Relaxed structures from a DFT study of Mo on In's site in InAl7N8 (Cm)

They can include metastable forms and reference structures, such as a clean host or a free molecule. Learned potentials proposed many of the starting structures, and made any amorphous part.

A periodic cell (Al28In3MoN32, charge -1), relaxed in DD-RSH-CAM:
64
Lattice="-5.0701 6.3149 5.4776 5.0701 6.3149 -5.4776 -5.1002 6.3149 -5.4806" pbc="T T T"
Al 0.002 11.034 -8.192
N -0.722 9.482 -7.421
Al -2.609 9.489 -7.307
Al -2.501 12.639 -7.321
N -0.58 12.639 -7.289
Al -2.609 15.789 -7.307
N -3.199 6.324 -5.454
N 1.936 6.323 -5.468
Mo 4.579 6.324 -5.463
N -3.142 9.502 -5.456
In -0.004 9.458 -5.467
N 2.107 9.476 -5.462
In -5.064 12.639 -5.485
N -2.955 12.638 -5.476
N -3.142 15.775 -5.456
Al -0.037 6.324 -5.439
Al -5.076 9.487 -5.439
Al -5.076 15.79 -5.439
N -0.713 7.78 -4.468
Al -2.633 7.857 -4.544
Al 2.603 7.902 -4.518
N -5.74 10.96 -4.472
Al -2.525 11.063 -4.518
N -0.647 11.161 -4.462
Al -2.525 14.214 -4.519
N -5.74 14.317 -4.472
N -5.706 8.076 -4.433
N -5.705 17.201 -4.432
N -3.165 4.721 -2.688
Al -0.028 4.767 -2.735
N 1.898 4.766 -2.719
Al -5.068 7.929 -2.715
N -3.166 7.926 -2.687
Al -0.028 7.88 -2.735
N 1.897 7.882 -2.719
Al -5.118 11.044 -2.718
N -3.196 11.042 -2.717
Al 0.011 11.082 -2.711
Al -5.118 14.233 -2.717
N -3.196 14.235 -2.718
N -0.721 12.639 -2.006
N -0.706 6.324 -1.949
N -5.792 9.481 -1.943
Al -2.492 3.155 -1.813
N -0.57 3.168 -1.813
Al -2.595 6.323 -1.82
Al -2.491 9.492 -1.813
N -0.57 9.48 -1.813
Al -7.671 12.638 -1.758
N -5.706 12.638 -1.803
Al -2.59 12.639 -1.844
Al -5.091 6.323 0.049
N -3.138 6.324 0.035
In -5.074 9.505 0.011
N -2.963 9.486 0.015
Al -7.703 11.106 0.933
Al -2.518 4.738 0.957
N -5.717 7.801 1.015
Al -2.518 7.91 0.958
Al -2.467 11.06 0.961
N -5.783 11.183 1.009
N -3.154 4.752 2.762
Al -5.059 7.88 2.767
N -3.155 7.895 2.762

A periodic cell (Al28In3MoN32, charge -1, net moment 2 μB), relaxed in DD-RSH-CAM:
64
Lattice="-5.0701 6.3149 5.4776 5.0701 6.3149 -5.4776 -5.1002 6.3149 -5.4806" pbc="T T T"
Al -0.049 11.071 -8.224
N -0.722 9.491 -7.443
Al -2.61 9.49 -7.317
Al -2.516 12.64 -7.292
N -0.597 12.637 -7.251
Al -2.62 15.796 -7.3
N -2.951 6.321 -5.475
Al -0.064 6.323 -5.451
N 1.888 6.325 -5.458
Al -5.106 9.36 -5.472
N -3.14 9.495 -5.457
In -0.003 9.478 -5.491
N 2.107 9.462 -5.467
In -5.092 12.626 -5.48
N -2.981 12.641 -5.461
Al -0.026 12.642 -5.409
N -3.152 15.791 -5.447
Al -5.117 15.891 -5.444
N -0.674 7.797 -4.467
Al -2.557 7.905 -4.539
Al 2.541 7.876 -4.513
N -5.737 10.904 -4.495
Al -2.54 11.064 -4.525
N -0.657 11.159 -4.461
Al -2.533 14.215 -4.514
N -5.729 14.352 -4.499
N -5.753 17.347 -4.464
N -5.77 7.923 -4.437
N -3.196 4.73 -2.712
Al -0.028 4.771 -2.73
N 1.891 4.775 -2.71
Al -5.119 7.892 -2.719
N -3.194 7.918 -2.717
Al -0.028 7.881 -2.722
N 1.886 7.883 -2.701
Al -5.114 11.021 -2.746
N -3.202 11.034 -2.724
Al -0.021 11.055 -2.71
Al -5.11 14.249 -2.747
N -3.194 14.235 -2.714
N -0.721 6.326 -1.955
N -5.801 9.472 -1.952
N -0.762 12.607 -1.988
Al -2.506 3.169 -1.828
N -0.602 3.197 -1.836
Al -2.609 6.322 -1.833
Al -2.508 9.482 -1.83
N -0.593 9.467 -1.825
N -5.671 12.638 -1.847
Al -2.64 12.629 -1.829
Al -7.601 12.661 -1.838
N -3.134 6.323 0.027
In -5.071 9.478 0.007
N -2.96 9.502 -0.001
Al -2.512 4.726 0.946
Al -2.505 7.926 0.933
Al -7.638 11.064 0.948
N -5.72 7.797 1.044
Al -2.501 11.088 0.954
N -5.75 11.169 1.006
N -3.134 7.909 2.723
N -3.165 4.762 2.757
Al -5.062 7.882 2.827
Mo -4.948 6.434 5.269

A periodic cell (Al28In3MoN32, charge -1, net moment 4 μB), relaxed in DD-RSH-CAM with forces of up to 0.13 eV/Å left:
64
Lattice="-5.0701 6.3149 5.4776 5.0701 6.3149 -5.4776 -5.1002 6.3149 -5.4806" pbc="T T T"
Al -0.041 11.062 -8.22
N -0.726 9.485 -7.441
Al -2.614 9.486 -7.314
Al -2.512 12.641 -7.298
N -0.595 12.638 -7.263
Al -2.615 15.797 -7.303
N -2.98 6.328 -5.477
Al -0.051 6.325 -5.453
N 1.923 6.328 -5.458
Al -5.106 9.405 -5.458
N -3.145 9.487 -5.457
In -0.003 9.475 -5.49
N 2.106 9.469 -5.473
In -5.082 12.633 -5.484
N -2.972 12.641 -5.466
N -3.154 15.795 -5.451
Al -5.116 15.864 -5.452
Al -0.029 12.639 -5.412
N -0.669 7.792 -4.468
Al -2.562 7.891 -4.535
Al 2.553 7.901 -4.511
N -5.738 10.925 -4.492
Al -2.534 11.059 -4.526
N -0.653 11.153 -4.467
Al -2.534 14.219 -4.52
N -5.738 14.343 -4.496
N -5.757 17.297 -4.457
N -5.758 7.993 -4.419
N -3.191 4.73 -2.714
Al -0.026 4.768 -2.726
N 1.894 4.772 -2.715
Al -5.105 7.905 -2.717
N -3.185 7.917 -2.71
Al -0.027 7.882 -2.723
N 1.891 7.884 -2.707
Al -5.114 11.027 -2.741
N -3.202 11.034 -2.727
Al -0.011 11.071 -2.699
Al -5.111 14.246 -2.747
N -3.195 14.239 -2.72
N -0.715 6.324 -1.954
N -0.767 12.612 -2.034
N -5.798 9.479 -1.946
Al -2.504 3.169 -1.83
N -0.596 3.185 -1.83
Al -2.604 6.321 -1.83
Al -2.506 9.482 -1.831
N -0.593 9.466 -1.827
Al -7.609 12.642 -1.823
N -5.67 12.64 -1.84
Al -2.628 12.631 -1.848
N -3.139 6.325 0.026
In -5.075 9.486 0.006
N -2.966 9.494 0
Al -2.515 4.732 0.942
Al -2.515 7.919 0.941
Al -7.638 11.078 0.942
N -5.724 7.802 1.03
Al -2.506 11.066 0.954
N -5.744 11.176 1.01
N -3.154 4.753 2.745
N -3.147 7.896 2.74
Al -5.074 7.872 2.807
Mo -5.036 6.393 5.332

A periodic cell (Al28In3MoN32, charge -2, net moment 3 μB), relaxed in DD-RSH-CAM:
64
Lattice="-5.0701 6.3149 5.4776 5.0701 6.3149 -5.4776 -5.1002 6.3149 -5.4806" pbc="T T T"
Al -0.047 11.093 -8.258
N -0.727 9.501 -7.456
Al -2.616 9.483 -7.314
Al -2.518 12.64 -7.293
N -0.602 12.639 -7.252
Al -2.613 15.791 -7.315
Al -0.143 6.326 -5.453
N 1.824 6.326 -5.454
In -0.017 9.503 -5.494
N 2.084 9.469 -5.488
In -5.091 12.631 -5.485
N -2.98 12.643 -5.46
Al -5.115 15.894 -5.46
N -3.128 9.508 -5.45
Al -0.027 12.64 -5.406
N -3.142 15.781 -5.45
N -0.663 7.828 -4.455
Al -2.553 7.905 -4.533
Al 2.516 7.873 -4.534
N -5.732 10.908 -4.511
Al -2.53 11.073 -4.508
Al -2.53 14.211 -4.507
N -5.736 14.356 -4.508
N -5.809 17.321 -4.483
N -5.833 7.978 -4.441
N -0.65 11.174 -4.438
Al -5.117 7.88 -2.768
Al -5.111 11.018 -2.757
Al -5.111 14.255 -2.756
N -3.191 4.727 -2.715
Al -0.026 4.762 -2.723
N 1.887 4.771 -2.703
N -3.185 7.93 -2.709
Al -0.026 7.894 -2.721
N 1.88 7.878 -2.696
N -3.206 11.035 -2.719
Al -0.015 11.111 -2.65
N -3.205 14.246 -2.72
N -0.722 6.328 -1.961
N -5.796 9.468 -1.957
Al -7.585 12.632 -1.864
N -5.66 12.639 -1.887
N -0.806 12.624 -1.95
Al -2.511 3.168 -1.832
N -0.606 3.19 -1.832
Al -2.612 6.327 -1.842
Al -2.506 9.489 -1.828
N -0.593 9.475 -1.821
Al -2.638 12.639 -1.803
Mo -9.898 12.654 -0.055
Al -0.008 3.03 0.009
N -3.134 6.323 0.018
In -5.079 9.462 0.001
N -2.976 9.494 -0.004
N -7.819 12.641 -0.024
Al -2.51 4.713 0.928
Al -2.514 7.927 0.932
Al -7.621 11.064 0.945
Al -2.546 11.097 0.936
N -5.734 11.142 1.023
N -5.72 7.789 1.054
N -3.147 4.744 2.723
N -3.146 7.894 2.726
Al -5.088 7.852 2.859

A periodic cell (Al28In3MoN32, charge -2, net moment 5 μB), relaxed in DD-RSH-CAM with forces of up to 0.21 eV/Å left:
64
Lattice="-5.0701 6.3149 5.4776 5.0701 6.3149 -5.4776 -5.1002 6.3149 -5.4806" pbc="T T T"
Al -0.042 11.079 -8.25
N -0.73 9.496 -7.44
Al -2.616 9.486 -7.316
Al -2.516 12.64 -7.296
N -0.603 12.638 -7.26
Al -2.611 15.793 -7.316
N 1.833 6.324 -5.458
Al -5.114 9.393 -5.459
N -3.14 9.501 -5.452
In -0.014 9.5 -5.486
N 2.086 9.475 -5.486
In -5.087 12.641 -5.487
N -2.977 12.64 -5.461
N -3.141 15.779 -5.454
Al -5.113 15.882 -5.456
Al -0.135 6.325 -5.449
Al -0.029 12.643 -5.413
N -0.657 7.827 -4.454
Al -2.55 7.892 -4.537
Al 2.523 7.88 -4.54
N -5.824 8.019 -4.453
N -5.736 10.93 -4.508
Al -2.527 11.069 -4.51
Al -2.528 14.212 -4.509
N -5.738 14.349 -4.505
N -5.816 17.261 -4.454
N -0.647 11.174 -4.439
Al -5.112 7.881 -2.775
Al -5.114 11.023 -2.755
Al -5.115 14.257 -2.751
N -3.184 4.725 -2.715
Al -0.023 4.76 -2.723
N 1.887 4.773 -2.703
N -3.182 7.926 -2.714
Al -0.022 7.892 -2.722
N 1.886 7.878 -2.702
N -3.208 11.031 -2.721
N -3.21 14.248 -2.722
Al -0.017 11.112 -2.645
N -0.72 6.326 -1.96
N -5.794 9.467 -1.966
N -0.816 12.64 -1.988
N -5.654 12.639 -1.879
Al -2.511 3.166 -1.83
N -0.598 3.184 -1.823
Al -2.612 6.324 -1.841
Al -2.507 9.484 -1.83
N -0.594 9.469 -1.821
Al -7.593 12.638 -1.84
Al -2.638 12.641 -1.815
N -3.137 6.324 0.021
In -5.08 9.464 -0.01
N -2.98 9.49 -0.008
Mo -9.96 12.648 -0.044
N -7.804 12.633 -0.008
Al -2.514 4.722 0.934
Al -2.516 7.926 0.935
Al -7.618 11.066 0.943
Al -2.542 11.085 0.938
N -5.719 7.795 1.039
N -5.725 11.136 1.023
N -3.149 4.75 2.73
N -3.15 7.898 2.731
Al -5.088 7.854 2.833

A periodic cell (Al28In3MoN32, net moment 1 μB), relaxed in DD-RSH-CAM:
64
Lattice="-5.0701 6.3149 5.4776 5.0701 6.3149 -5.4776 -5.1002 6.3149 -5.4806" pbc="T T T"
Al 0.003 11.033 -8.21
N -0.718 9.479 -7.445
Al -2.606 9.474 -7.314
Al -2.501 12.627 -7.311
N -0.578 12.627 -7.295
Al -2.604 15.784 -7.307
N -3.149 6.313 -5.469
N 2.003 6.317 -5.454
Mo 4.813 6.38 -5.521
Al -5.077 9.475 -5.45
N -3.143 9.482 -5.458
In -0.006 9.462 -5.489
N 2.111 9.47 -5.468
In -5.069 12.63 -5.486
N -2.96 12.629 -5.477
N -3.141 15.776 -5.458
Al -0.023 6.314 -5.443
Al -0.017 12.628 -5.437
Al -5.078 15.792 -5.444
N -0.682 7.773 -4.478
Al -2.59 7.861 -4.549
Al 2.553 7.919 -4.509
N -5.717 7.997 -4.453
N -5.735 10.936 -4.476
Al -2.527 11.053 -4.527
N -0.648 11.156 -4.467
Al -2.526 14.205 -4.528
N -5.734 14.322 -4.477
N -5.694 17.274 -4.482
N -3.162 4.713 -2.704
Al -0.017 4.757 -2.737
N 1.91 4.754 -2.724
Al -5.066 7.909 -2.702
N -3.163 7.913 -2.707
Al -0.021 7.87 -2.733
N 1.904 7.876 -2.717
Al -5.105 11.03 -2.725
N -3.182 11.034 -2.72
Al 0.019 11.046 -2.733
Al -5.104 14.227 -2.728
N -3.178 14.221 -2.718
N -0.699 6.311 -1.956
N -5.786 9.466 -1.957
N -0.691 12.611 -1.964
Al -2.599 12.627 -1.856
Al -2.487 3.151 -1.823
N -0.565 3.151 -1.816
Al -2.587 6.312 -1.827
Al -2.485 9.475 -1.825
N -0.564 9.469 -1.819
Al -7.633 12.634 -1.788
N -5.677 12.628 -1.807
N -3.132 6.314 0.027
In -5.069 9.482 0.002
N -2.953 9.478 0.006
Al -2.511 7.897 0.947
Al -7.669 11.082 0.935
Al -2.513 4.734 0.951
N -5.717 7.783 1.015
Al -2.481 11.034 0.96
N -5.756 11.171 1.001
N -3.148 4.746 2.758
Al -5.05 7.878 2.752
N -3.148 7.881 2.753
